DFT results

| compound | case | theory | remark | ΔE for filling V_O with ½F2 (q = 0 → +1, E_F = E_CBM, negative if favorable) [eV] |
|---|---|---|---|---|
| F on O's site in amorphous Ga-Zn oxide (Ga:Zn = 5:1) | at an O site originally bonded to Ga at 1.90 Å, Ga at 1.92 Å, Zn at 2.01 Å, Zn at 2.12 Å | HSE06 | a learned potential made the glass; not checked against measurements; one site in one model; includes a lasting rearrangement of the glass | -4.28 |